Computed values

formula & space group & system & functional & remark & result \\
\hline
Hf2TaNbGe2 & Immm & - & HSE03 & - & electronic DOS in a window of about ±0.2 eV centered on the Fermi energy 0.364 states/eV per atom \\
Pd$_4$BiAs$_3$ & Imm2 & (010) surface, film thickness 12.0 Å & TM & - & electronic DOS in a window of about ±0.2 eV centered on the Fermi energy 0.545 states/eV per atom \\
TaRuSi & P2$_1$/m & (010) surface, film thickness 5.6 Å & DFT-r2SCAN & - & electronic DOS in a window of about ±0.2 eV centered on the Fermi energy 0.740 states/eV per atom \\
ZrPo & P63/mmc & (10-10) surface, 13.0 Å film & BLYP & - & electronic DOS in a window of about ±0.2 eV centered on the Fermi energy 0.518 states/eV per atom \\
NiAgCu$_2$ & R3m & - & vdW-DF-cx & - & electronic DOS in a window of about ±0.2 eV centered on the Fermi energy 0.552 states/eV per atom \\
Rh4CoAl5 & P4/mmm & (110) surface, 8.3 Å film & DFT-HSE06 & - & electronic DOS in a window of about ±0.2 eV centered on the Fermi energy 0.262 states/eV per atom; electron spin polarization in an energy window around E$_F$ 7.51 %; maximum site-projected spin moment 1.617 Bohr magnetons \\
Sc$_5$ZrIn$_4$ & P4/mmm & (110) surface, film thickness 9.3 Å & DFT-r2SCAN & doubtful: the cells may differ in a second way, such as a distortion that only some of them made, so their differences needn't come from the stated change & electronic DOS in a window of about ±0.2 eV centered on the Fermi energy 0.768 states/eV per atom \\
TaNbCrRu & P4mm & - & DFT-HSE06 & - & electronic DOS in a window of about ±0.2 eV centered on the Fermi energy 0.230 states/eV per atom; ⟨v$_F$⟩ 5.574 10⁵ m/s \\
HfTiMoCo & F$\bar{4}$3m & (110) surface, film thickness 4.4 Å & DFT-HSE06 & - & electronic DOS in a window of about ±0.2 eV centered on the Fermi energy 0.975 states/eV per atom \\
LiFeN & Pmn2$_1$ & (100) surface, film thickness 5.7 Å & N12 & - & electronic DOS in a window of about ±0.2 eV centered on the Fermi energy 0.424 states/eV per atom; electron spin polarization in an energy window around E$_F$ -42.88 %; maximum site-projected spin moment 1.934 Bohr magnetons \\
Sr$_2$Cu & Pnma & (010) surface, film thickness 6.4 Å & DFT-r2SCAN & doubtful & electronic DOS in a window of about ±0.2 eV centered on the Fermi energy 0.747 states/eV per atom \\
FePtCu$_2$ & I$\bar{4}$m2 & (100) surface, film thickness 3.7 Å & r²SCAN+rVV10 & - & electronic DOS in a window of about ±0.2 eV centered on the Fermi energy 0.617 states/eV per atom; maximum site-projected spin moment 3.448 Bohr magnetons \\
TiFe$_2$Rh & - & (110)-oriented slab, thickness of about 8 Å, with substitution of the outermost Fe by Co & DFT-PBEsol & - & electronic DOS in a window of about ±0.2 eV centered on the Fermi energy 0.994 states/eV per atom; electron spin polarization in an energy window around E$_F$ -34.73 %; maximum site-projected spin moment 2.810 Bohr magnetons \\
Ni$_5$In$_3$Sn$_2$ & Cmcm & (010) surface, film thickness 12.7 Å & r²SCAN+rVV10 & doubtful & electronic DOS in a window of about ±0.2 eV centered on the Fermi energy 0.500 states/eV per atom \\
AgCu6 & Immm & - & DFT (LDA) & - & electronic DOS in a window of about ±0.2 eV centered on the Fermi energy 0.274 states/eV per atom \\
HfPdNiAl & P6$_3$mc & (11$\bar{2}$0) surface, film thickness 10.4 Å & DFT-r2SCAN & - & electronic DOS in a window of about ±0.2 eV centered on the Fermi energy 0.601 states/eV per atom \\